First-principles data

orthorhombic Lu$_3$C$_2$H (Immm) was studied in DFT (r2SCAN), where its unscreened plasma frequency equals 0.51 eV, its root-mean-square Fermi velocity equals 2.63 ×10⁵ m/s, its interconnect figure of merit ρλ equals 563 ×10⁻¹⁶ Ω m², its smallest principal plasma frequency equals 0.33 eV, its maximum Drude plasma frequency equals 0.67 eV and its figure of merit ρλ along the optimal transport axis equals 360 ×10⁻¹⁶ Ω m².